| compound | symmetry | case | method | remark | result |
|---|---|---|---|---|---|
| filled skutterudite CeFe₄P₁₂ | Im3̄, cubic | - | r2SCAN + SOC | The undoped crystal's own electrons and holes change the coefficient by 10 μV/K or more up to 10¹⁹ per cm³ at 600 K and up to 10²⁰ at 900 K, and the second set's often at heavier doping and lower temperature too. Those values hang on the gap, and on giving electrons and holes the same relaxation time. r2SCAN usually makes a gap too narrow | intrinsic Seebeck coefficient at room temperature with DOS scattering 739 μV K⁻¹; intrinsic Seebeck coefficient at 600 K with DOS scattering 361 μV K⁻¹; intrinsic Seebeck coefficient at 900 K with DOS scattering 248 μV K⁻¹ |
| SrCu(SeO₃)₂ | C2/c, monoclinic | T/K = 300 | r2SCAN | - | κ-weighted median phonon group velocity for transport along the least conductive direction 1.3 km s⁻¹; median τ_ph (heat carriers, lowest-κ direction) 8.8 ps |
| Ta2Co2GaSb | I-42d | at 300 K | r2SCAN | - | frequency ω at which the normalized cumulative κ_L of 100 nm grains reaches 50% 87 cm-1; frequency ω at which the normalized cumulative κ_L of 100 nm grains reaches 90% 176 cm-1 |
| alpha-Pb₃V₂O₈ | - | - | r2SCAN | - | refractive index for light polarized along the b axis 2.170; refractive index with the optical electric field at polar angle 16° from the z-axis and azimuthal angle 180° from the x-axis 2.197; refractive index with the optical electric field at polar angle 74° from the z-axis and azimuthal angle 0° from the x-axis 2.337 |
| Ba₂Mn₂O₅ | Pbam, orthorhombic | - | r2SCAN+U | - | c_v at 298 K 0.402 J/(g K) |
| kesterite Ag₂ZnSnTe₄ | - | electron carriers | HSE06 + SOC | - | peak thermoelectric power factor per relaxation time at room temperature 4.3 ×10¹⁰ W/(m K² s); peak thermoelectric power factor per relaxation time at 600 K 12 ×10¹⁰ W/(m K² s); peak thermoelectric power factor per relaxation time at 900 K 21 ×10¹⁰ W/(m K² s) |
| Cu₂CdSiS₄ | Pmn2₁, orthorhombic | - | r2SCAN | - | mean vibrational wavenumber of the Cu sublattice 114 cm-1; mean vibrational wavenumber of the Cd sublattice 96 cm-1; mean vibrational wavenumber of the Si sublattice 381 cm-1; mean vibrational wavenumber of the S sublattice 277 cm-1 |
| Ga₂SiSe | I4̄2d, tetragonal | holes in the valence band | HSE06 + SOC | - | thermoelectric power at room temperature and a carrier density of 1e+18 cm⁻³ 510 μV K⁻¹; thermoelectric power at room temperature and a carrier density of 1e+19 cm⁻³ 322 μV K⁻¹; thermoelectric power at room temperature and a carrier density of 1e+20 cm⁻³ 165 μV K⁻¹; thermoelectric power at room temperature and a carrier density of 1e+21 cm⁻³ 57 μV K⁻¹ |
| Ba₃Nb₂O₇ | I4/mmm, tetragonal | - | r2SCAN | - | average phonon frequency 285 cm-1; Debye temperature from the mean lattice vibrational frequency 547 K; largest gap in the phonon spectrum 0 cm-1; zero-point energy (ZPE) 53.1 meV/atom; c_v at 298 K 0.351 J/(g K) |
| KAlTe₂ | I4/mcm, tetragonal | T/K = 600 | r2SCAN+rVV10 | - | Λ_median of heat-carrying phonons 6.4 nm; median speed of heat-carrying phonons 1.8 km s⁻¹; median lifetime of heat-carrying phonons 4.0 ps |
| Ca₂ZnN₂ | I4/mmm, tetragonal | electron carriers | r2SCAN + SOC | The undoped crystal's own electrons and holes change the coefficient by 10 μV/K or more up to 10¹⁹ per cm³ at 900 K, and the second set's often at heavier doping and lower temperature too. Those values hang on the gap, and on giving electrons and holes the same relaxation time. r2SCAN usually makes a gap too narrow. HSE06 gives these bands a gap of 1.63 eV | thermoelectric power at room temperature and a carrier density of 1e+18 cm⁻³ -664 μV K⁻¹; thermoelectric power at room temperature and a carrier density of 1e+19 cm⁻³ -466 μV K⁻¹; thermoelectric power at room temperature and a carrier density of 1e+20 cm⁻³ -268 μV K⁻¹; thermoelectric power at room temperature and a carrier density of 1e+21 cm⁻³ -81 μV K⁻¹ |
| La₂YScS₆ | P2₁/c, monoclinic | holes in the valence band | r2SCAN + SOC | - | thermoelectric power at 600 K and a carrier density of 1e+18 cm⁻³ 565 μV K⁻¹; thermoelectric power at 600 K and a carrier density of 1e+19 cm⁻³ 368 μV K⁻¹; thermoelectric power at 600 K and a carrier density of 1e+20 cm⁻³ 189 μV K⁻¹; thermoelectric power at 600 K and a carrier density of 1e+21 cm⁻³ 79 μV K⁻¹ |
| Ba₂ZnB₆O₁₂ | P1̄, triclinic | - | r2SCAN | - | electron–LO-phonon coupling constant α_e 3.28; binding energy of the electron polaron 166 meV; m*_pol (electron) 1.3 m0; Fröhlich polaron coupling constant for holes 7.87; ⟨ħω_LO⟩ 48 meV |
| TiRuGe | Ima2, orthorhombic | - | HSE06 + SOC | - | 300 K intrinsic carrier concentration 9.4e+20 cm⁻³; 600 K intrinsic carrier concentration 1e+21 cm⁻³; 900 K intrinsic carrier concentration 1.2e+21 cm⁻³ |
| RbAuO₂ | Cmcm, orthorhombic | T/K = 300 | r2SCAN | - | κ_lat (a axis) 0.94 W m-1 K-1; b-direction phonon thermal conductivity k_ph 1.7 W m-1 K-1; lattice thermal conductivity along the c axis 11 W m-1 K-1 |
| InS | R3m, rhombohedral | - | HSE06 + SOC | - | S (undoped, 900 K) -394 μV K⁻¹ |
| AlNbO₄ | Pbcn, orthorhombic | T/K = 600 | r2SCAN | - | lattice contribution to the thermal conductivity 3.5 W m-1 K-1; k_L (no isotope scattering) 3.5 W m-1 K-1; lattice thermal conductivity at a grain size of 100 nm 3.3 W m-1 K-1; thermal diffusivity of the lattice 0.94 mm²/s; constant-volume heat capacity 3.74 MJ/(m³ K); heat-capacity-weighted relative anharmonic linewidth (% of phonon frequency) 4.9 |
| gamma-PdCl₂ | - | T/K = 300 | r2SCAN+rVV10 | - | lattice contribution to the thermal conductivity 4.9 W m-1 K-1; k_L (no isotope scattering) 5.1 W m-1 K-1; lattice thermal conductivity at a grain size of 100 nm 3.8 W m-1 K-1; thermal diffusivity of the lattice 2.8 mm²/s; constant-volume heat capacity 1.75 MJ/(m³ K); heat-capacity-weighted relative anharmonic linewidth (% of phonon frequency) 1.3 |
| ZnNiFeF₆ | P4₂nm, tetragonal | - | r2SCAN+U | - | phonon contribution to the Helmholtz free energy (T = 50 K) 50 meV/atom; phonon contribution to the Helmholtz free energy (T = 100 K) 48 meV/atom; phonon contribution to the Helmholtz free energy (T = 200 K) 37 meV/atom; phonon contribution to the Helmholtz free energy (T = 298 K) 17 meV/atom; phonon contribution to the Helmholtz free energy (T = 600 K) -85 meV/atom; phonon contribution to the Helmholtz free energy (T = 1000 K) -277 meV/atom |
| GaAlAsP | R3m | holes | HSE06 + SOC | - | max. power factor/τ (Seebeck magnitude ≥ 100 μV/K, T = 300 K) 9.2 ×10¹⁰ W/(m K² s); max. power factor/τ (Seebeck magnitude ≥ 100 μV/K, T = 600 K) 37 ×10¹⁰ W/(m K² s) |
| Ba₂CaP₂ | P2₁/c, monoclinic | - | r2SCAN+rVV10 | - | formation energy -1.31 eV atom⁻¹ |
| RbMnAs | P4/nmm, tetragonal | T/K = 300 | r2SCAN+rVV10 | - | Λ_median of heat-carrying phonons 31 nm; median speed of heat-carrying phonons 1.9 km s⁻¹; median lifetime of heat-carrying phonons 14 ps |
| In₂GeS₄ | C2/m, monoclinic | - | HSE06 + SOC | - | intrinsic Seebeck coefficient along the direction of highest electrical conductivity at 600 K -114 μV K⁻¹; intrinsic Seebeck coefficient along the direction of highest electrical conductivity at 900 K -42 μV K⁻¹; thermoelectric power of the undoped crystal along its second-best conducting axis at 600 K 88 μV K⁻¹; thermoelectric power of the undoped crystal along its second-best conducting axis at 900 K 57 μV K⁻¹; intrinsic S at T = 600 K along the principal axis with the smallest σ -779 μV K⁻¹; intrinsic S at T = 900 K along the principal axis with the smallest σ -548 μV K⁻¹ |
| SrGeTeO₆ | P312, trigonal | T/K = 300 | r2SCAN | - | Λ_median of heat-carrying phonons 35 nm; median speed of heat-carrying phonons 3.1 km s⁻¹; median lifetime of heat-carrying phonons 12 ps |